Simulation summary

According to optB86b-vdW on r2SCAN geometries, dissolved Rh in Ti5Si3 [P63/mcm] (rich limits set by the pure elements or spontaneous vacancies, ignoring other compounds) (remark: the same calculation in r2SCAN missed its lab check) has an equilibrium activation energy for diffusion by the Ti vacancy mechanism, relative to its most stable site (Ti-rich limit) of 6.23 eV and a Si-rich equilibrium activation enthalpy of diffusion via V_Ti, with its most stable site as the zero of energy of 4.03 eV.
According to PBEsol on r2SCAN geometries, chromium impurity atoms dissolved in orthorhombic TiSi₂ [Cmcm] (element-rich limits at μi = μi(pure element) or where a vacancy formation energy reaches zero, other compounds neglected) (remark: the same calculation in r2SCAN missed its lab check; this route is in doubt) has an equilibrium activation energy for diffusion by the Ti vacancy mechanism, relative to its most stable site (Ti-rich limit) of 9.01 eV and a Si-rich equilibrium activation enthalpy of diffusion via V_Ti, with its most stable site as the zero of energy of 5.44 eV.